When triclinic C<sub>36</sub>H<sub>16</sub>F<sub>10</sub>O<sub>2</sub> (P-1, #2) is calculated with r2SCAN+rVV10 shifted to the HSE06 gap, the static refractive index n(0) is 2.02, the ε<sub>inf</sub> is 4.06, the refractive index at 589 nm is 2.45, the birefringence Δn at long wavelengths is 0.998, the Δn(589 nm) is 1.861 and the photon energy at which the direct absorption coefficient reaches 1 μm⁻¹ is 2.43 eV.
We ran r2SCAN shifted to the HSE06 gap + SOC on cubic AgAt (F-43m, #216) and found that its static refractive index n(0) is 2.65, its ε<sub>inf</sub> is 7.01, its refractive index at 589 nm is 2.52, its photon energy at which the direct absorption coefficient reaches 1 μm⁻¹ is 0.71 eV, its calculated optical absorption onset relative to E<sub>g</sub> is 0.00 eV and its photon energy at which the direct absorption coefficient reaches 10 μm⁻¹ is 2.45 eV.
When monoclinic K<sub>2</sub>RhF<sub>8</sub> (C2/m, #12) is calculated with r2SCAN shifted to the HSE06 gap, the static refractive index n(0) is 1.59, the ε<sub>inf</sub> is 2.54, the refractive index at 589 nm is 1.66, the birefringence Δn at long wavelengths is 0.133, the Δn(589 nm) is 0.156 and the photon energy at which the direct absorption coefficient reaches 1 μm⁻¹ is 2.42 eV.
We ran r2SCAN+U+rVV10 shifted to the HSE06 gap on rhombohedral Ag<sub>2</sub>HgMnCl<sub>6</sub> (R3, #146) and found that its static refractive index n(0) is 2.00, its ε<sub>inf</sub> is 3.98, its refractive index at 589 nm is 2.07, its birefringence Δn at long wavelengths is 0.144, its Δn(589 nm) is 0.178 and its photon energy at which the direct absorption coefficient reaches 1 μm⁻¹ is 2.83 eV.
We ran r2SCAN+rVV10 shifted to the HSE06 gap on K3LaNp2Te6 (C2/m) and found that its static refractive index n(0) is 2.47, its ε<sub>inf</sub> is 6.09, its refractive index at 589 nm is 2.98, its birefringence Δn at long wavelengths is 0.280, its Δn(589 nm) is 0.834 and its photon energy at which the direct absorption coefficient reaches 1 μm⁻¹ is 1.98 eV.
We ran r2SCAN+rVV10 shifted to the HSE06 gap on cubic Na<sub>3</sub>SbTe<sub>3</sub> (P2<sub>1</sub>3, #198) and found that its static refractive index n(0) is 2.77, its ε<sub>inf</sub> is 7.66, its refractive index at 589 nm is 4.23, its photon energy at which the direct absorption coefficient reaches 1 μm⁻¹ is 2.12 eV, its calculated optical absorption onset relative to E<sub>g</sub> is 0.05 eV and its photon energy at which the direct absorption coefficient reaches 10 μm⁻¹ is 2.14 eV.
When Rb2LaScSe4 (P2/m) is calculated with r2SCAN+rVV10 shifted to the HSE06 gap, the static refractive index n(0) is 2.32, the ε<sub>inf</sub> is 5.37, the refractive index at 589 nm is 2.50, the birefringence Δn at long wavelengths is 0.143, the Δn(589 nm) is 0.213 and the photon energy at which the direct absorption coefficient reaches 1 μm⁻¹ is 2.93 eV.
When H$_{8}$LuMg$_{2}$Mn (P-3m1) is calculated with r2SCAN shifted to the HSE06 gap, the static refractive index n(0) is 2.36, the ε<sub>inf</sub> is 5.59, the refractive index at 589 nm is 2.49, the birefringence Δn at long wavelengths is 0.113, the Δn(589 nm) is 0.130 and the photon energy at which the direct absorption coefficient reaches 1 μm⁻¹ is 3.08 eV.
We ran r2SCAN shifted to the HSE06 gap on Lu<sub>3</sub>Ga<sub>5</sub>O<sub>12</sub> garnet and found that its static refractive index n(0) is 1.91, its ε<sub>inf</sub> is 3.65, its refractive index at 589 nm is 1.94, its Abbe number is 50, its photon energy at which the direct absorption coefficient reaches 1 μm⁻¹ is 5.31 eV and its calculated optical absorption onset relative to E<sub>g</sub> is 0.10 eV.
When CdUO4 (Cmmm) is calculated with r2SCAN shifted to the HSE06 gap + SOC, the static refractive index n(0) is 2.10, the ε<sub>inf</sub> is 4.42, the refractive index at 589 nm is 2.17, the birefringence Δn at long wavelengths is 0.262, the Δn(589 nm) is 0.298 and the Abbe number is 23.
When monoclinic Na<sub>2</sub>CeSc<sub>2</sub>Se<sub>6</sub> (C2/m, #12) is calculated with r2SCAN+rVV10 shifted to the HSE06 gap, the static refractive index n(0) is 2.53, the ε<sub>inf</sub> is 6.43, the refractive index at 589 nm is 2.91, the birefringence Δn at long wavelengths is 0.311, the Δn(589 nm) is 0.573 and the photon energy at which the direct absorption coefficient reaches 1 μm⁻¹ is 2.29 eV.
When monoclinic Li<sub>2</sub>Fe<sub>2</sub>NpO<sub>6</sub> (C2/m, #12) is calculated with r2SCAN+U shifted to the HSE06 gap, the static refractive index n(0) is 2.34, the ε<sub>inf</sub> is 5.47, the refractive index at 589 nm is 2.43, the birefringence Δn at long wavelengths is 0.266, the Δn(589 nm) is 0.553 and the photon energy at which the direct absorption coefficient reaches 1 μm⁻¹ is 1.81 eV.